Ca₂Sr₃BaO₆ (#12)
functional: SevenNet-l3i5+D3(BJ) (machine-learned potential)
remark: doubtful: the cell and its end members may not have kept one structure
E_mix (ref. SrCaO₂ and BaSrO₂, both P4/mmm): 5.803 meV/atom